A 2D sheet of BiSbSe2Te (space group R3m) (3 layers) was studied in MACE-MPA-0+D3(BJ) (machine-learned potential), where its cleaving energy equals 0.40 J m-2.
Within DFT (PBEsol), a neutral N-site vacancy (V_N) (site 1 of 2) in β-NaFeO2-type MgSiN2 (32-atom cell) is found to have a maximum host-atom displacement of 0.154 Å.
the (11-20) WC-type TaC surface (space group P-6m2) (6.0 Å film) was studied in DFT (PBEsol), where its work function φ equals 4.01 eV. Experimentally, TaC (Fm-3m) has a work function of 3.8 eV.
Within DFT (PBE), the (0 1 0) TiMo surface (space group Cmmm) (4.7 Å film) is found to have a γ_surf of 2.25 J m-2.
the (11-20) ordered Ga0.2Al0.8As surface (space group R3m) (4.1 Å film) was studied in DFT (PBE), where its ionisation energy equals 5.54 eV.
The (010) surface of InGa2AlP4 (space group Cm) (5.9 Å film) was studied in DFT (PBEsol), where its calculated minimum direct band gap equals 1.110 eV.
ZrN (space group I4/mmm) (under -3% of biaxial strain in the (001) plane) was studied in DFT (PBE), where its average DOS within approximately ±0.4 eV of the Fermi level equals 0.304 states/eV per atom.
Within WC, the (001) surface of NaH (space group Fm-3m) (16.8 Å film) is found to have a calculated minimum direct band gap of 3.865 eV.
P substituting for Se in a sheet of Al2SeS (1 in 9) was studied in HSE06 hybrid DFT, where its calculated energy separation between the highest filled and lowest empty states equals 1.259 eV and its largest atomic spin magnetic moment equals 0.282 μ_B.
Within PBE+U, AuNiO2 (space group P-4m2) is found to have an average DOS within approximately ±0.4 eV of the Fermi level of 0.323 states/eV per atom.
Within DFT-LDA, the (110) surface of Ta2MoCo (space group Fm-3m) (8.9 Å film) (remark: doubtful: it includes the strain energy of another functional's geometry) is found to have a γ_surf of 3.00 J m-2.
The (10-10) surface of hcp Pd (space group P63/mmc) (14.1 Å film) was studied in PW91, where its average DOS within approximately ±0.2 eV of the Fermi level equals 2.063 states/eV per atom.